| compound | symmetry | system | method | closest boron–selenium distance, charge state +3 [Å] | closest boron–zinc distance, charge state +1 [Å] | closest boron–selenium distance, charge state 0 [Å] | closest boron–selenium distance, charge state -1 [Å] |
|---|---|---|---|---|---|---|---|
| MgZn3Se4 | No. 215 | B_i, an ordered alloy | HSE06 | 1.97 | 1.97 | 1.87 | 1.94 |